compound & symmetry & system & theory & remark & result \\
\hline
VIr3 & Pm-3m & r2SCAN structure & HSE06 & - & resistivity–mean free path product, constant-λ approximation 11.4 ×10⁻¹⁶ Ω m² \\
SiMe3Cl adsorbed on amorphous HfO2 with 6.7 OH per nm² & - & not dissociated, surface concentration 0.84E14 cm-2 & r2SCAN+rVV10 & one small patch, and a learned potential made the glass & surface deformation energy 0.07 eV; adsorbate strain energy (distortion/interaction analysis) 0.03 eV; interaction energy of adsorbate and substrate frozen in their adsorbed geometries -0.96 eV; nonlocal dispersion contribution to the adsorption energy -0.46 eV \\
bare Ru(0001) & - & reaction RuO4 → RuO3* + O* at a full inhibitor layer of bis(dimethylamino)dimethylsilane (bound by SiMe2(NMe2)2 → SiC6H17N2* + ½ H2; 1.9 per nm²), 1.57 nm² cell & rev-vdW-DF2//r2SCAN+rVV10 & not checked against measurements; other bonds change too; the inhibitors move aside, over an unknown barrier & E(adsorbed products) − E(separated reactants) -5.01 eV \\
a-Al₂O₃ with a surface OH coverage of 7.2 per nm² & - & reaction O-H* + MoCl5 → O-MoCl4* + HCl at a full inhibitor layer of acetylacetone (enol) (bound by Hacac + OH* → C5H7O2* + H2O; 3.6 per nm²), less one molecule per cell,, 1.11 nm² surface unit cell, gas-phase pressure of 10 Pa & transition-state theory on r2SCAN+rVV10 & not checked against measurements; a product has no bond to the surface, and might desorb; a surface atom is drawn up, over an unknown barrier; from a constrained structure, not a true saddle; one patch of a glass that a learned potential made; the slab has a lower form; the top may be a constrained point on the way into the layer; with estimated vibrations & log10 of the net rate per site in s⁻¹ at 250 °C, ignoring competing reactions -0.2; log10 of the net rate per site in s⁻¹ at 400 °C, ignoring competing reactions -0.7; log10 of the net rate per site in s⁻¹ at 550 °C, ignoring competing reactions -1.0 \\
amorphous In-Ga-Zn oxide (In:Ga:Zn = 4:1:1) & - & O vacancy (charge +2) & r2SCAN & not checked against measurements; a learned potential made the glass; without the cell's charged background, about 0.2 eV higher per unit of positive charge; with the core hole its sign may differ; some sites include a lasting rearrangement of the glass & site-averaged initial-state chemical shift of the O 1s binding energy (mean for neighbouring O atoms up to 4 Å from the defect, relative to their own defect-free values, 16 defect sites) 0.21 eV; O 1s core-level shift ΔE_B in the initial-state approximation, averaged over all O within 4 Å of the defect and referenced to those atoms without the defect (lowest value among 16 sites) -0.04 eV; maximum over 16 defect sites of the mean initial-state O 1s core-level binding-energy shift of O atoms within 4 Å of the defect, relative to the same atoms without the defect 0.52 eV \\
*Al(CH₃)₃F → *Al(CH₃)₃ + *F on the Al/Rh-terminated RhAl(110) facet & - & - & r2SCAN+rVV10//rev-vdW-DF2 & the same calculation in rev-vdW-DF2 missed its lab check; only an estimate, as no saddle converged; the top lies below the separated reactants or products & barrier height from the adsorbed reactant to the transition state -0.05 eV \\
gas-phase reaction InCl2(NEt2) → InCl(NEt2) + Cl & - & - & PBE0-D3(BJ) & not checked against measurements & bond dissociation enthalpy, ΔH_298 354.0 kJ/mol; entropy of reaction at 298 K and 1 bar 145 J/(mol K) \\
Y_Hf at the 180° domain wall on (100) in polar orthorhombic Hf₀.₅Zr₀.₅O₂ (space group Pca2_1) & - & wall preserving the tetragonal pattern and polar-layer registry, alternating cation layers stacked along c, defect of charge -1 at (0, 0, 0) in the nonpolar parent cell, one per 51 Å² of wall, oxygen shifting only within its metal tetrahedron as the wall advances & PBEsol on r2SCAN+rVV10 geometries & not checked against measurements; depends on the cell's width & E_b of the pristine domain wall (same wall area) 0.294 eV \\
beta-Ga₂O₃ & - & arsenic atom occupying a gallium lattice site (AsGa), energetically preferred configuration in each charge state & HSE06 & its two charges lie on unlike sites or axes; not checked against measurements & Fermi level above E_V at which the stable charge state changes between +2 and 0, for a hydrostatic volume change of -1.5% 3.193 eV; Fermi level above E_V at which the stable charge state changes between +2 and 0, for a hydrostatic volume change of +1.5% 3.064 eV; Fermi level above E_V at which the stable charge state changes between +2 and 0, with -2% biaxial strain in the (001) plane 3.254 eV; Fermi level above E_V at which the stable charge state changes between +2 and 0, with +2% biaxial strain in the (001) plane 2.912 eV; thermodynamic transition level ε(+2/0) relative to the valence band maximum, uniaxial stress along [100] giving -1% strain 3.143 eV; thermodynamic transition level ε(+2/0) relative to the valence band maximum, uniaxial stress along [100] giving +1% strain 3.113 eV \\
tetragonal (P42/nmc) ZrO2 with Ta on 12.5% of the cation sites and N on 6.25% of the anion sites & - & stress-free, one quasi-random Zr28Ta4O60N4 cell & r2SCAN+rVV10 & - & mean Born charge of tantalum 6.04 e; mean Born charge of zirconium 5.48 e; mean Born charge of oxygen -2.74 e; mean Born charge of nitrogen -3.21 e \\
oxygen interstitial (O_i) in amorphous InGaZnO₄ & - & charge -1, with O bonded to Zn at 1.98 Å, In at 2.07 Å, Zn at 2.14 Å, In at 2.43 Å & r2SCAN & a learned potential made the glass & Bader effective charge of that O -1.05 e \\
gaseous GeCl3(O2CH) & - & name: trichloro(formato)germane & ωB97X-D3(BJ) & - & stockholder (Hirshfeld) charge on Ge 0.50 e; Hirshfeld charge q(Cl) per atom -0.11 e; Hirshfeld charge on the formato ligand -0.21 e \\